DFT results

DFT-PBE run on β-iron monoboride finished: net magnetic moment μ = 0.59 Bohr magnetons per atom [measured: saturation moment per atom 0.56 μB (extrapolated to 0 K)]